{"compound": "Ge4SSe3", "space_group": "Pm", "system": "Al substituting for Ge (site 4 of 4), 6.25% Al", "method": "r2SCAN+rVV10", "total spin moment per cell [μB]": 1, "largest local spin magnetic moment μ_spin [μB]": 0.159}
{"compound": "YGe2InTe5", "space_group": "P3m1", "system": "neutral Te vacancy (next to 3 Ge and 3 Y), 36-atom cell, from the pure elements", "method": "LDA", "remark": "doubtful: it includes the strain energy of another functional's geometry", "formation energy [eV]": 2.6}